First-principles data

(101) orthorhombic BFeO4Pb surface (Pnma)
functional: r2SCAN+rVV10
χ (semilocal DFT): 4.21 eV
IE (semilocal DFT): 5.75 eV

rhombohedral Bi2SnTe4 (bismuth tin telluride) (R-3m), (0001)-oriented surface
functional: r2SCAN+rVV10
χ (semilocal DFT): 4.31 eV
IE (semilocal DFT): 4.97 eV

(110) monoclinic Ag2Al2SSe3 surface (C2)
functional: r2SCAN+rVV10
remark: from the mean of two faces 0.3 eV apart
χ (semilocal DFT): 3.94 eV
IE (semilocal DFT): 5.98 eV

(11-20) rhombohedral Al4CdP4Se surface (R3m)
functional: r2SCAN+rVV10
χ (semilocal DFT): 3.95 eV
IE (semilocal DFT): 5.76 eV